Simulation summary

When the (201) surface of Sc4GeTe3 [Cmmm] is calculated with r2SCAN+rVV10, the E_vac − E_F is 3.56 eV.

We ran DFT (r2SCAN) on Pm₃CO₂ [C2/c] and found that its ħω_p (r²SCAN) is 4.44 eV, its 300 K resistivity of 8-nm-wide square nanowires calculated with the r²SCAN functional is 46.6 uOhm cm, its phonon contribution to the resistivity at 77 K (Ziman formula, r2SCAN meta-GGA) is 2.00 uOhm cm, its Drude mean free time of electrons at 300 K from the r2SCAN functional is 10.9 fs, its r2SCAN phonon-limited TCR at 300 K is 0.429 % per K and its maximum-to-minimum directional resistivity ratio from the r²SCAN functional is 1.12.